DFT results

| Compound | Symmetry | Case | Method | Nearest-neighbour distance dNN of Cd (neighbour: Te), charge 0 [angstrom] | Cd displacement from the ideal lattice site, charge state 0 [angstrom] |
|---|---|---|---|---|---|
| alpha-GeTe | R3m | Cd on Ge's site | DD-RSH-CAM | 2.91 | 0.05 |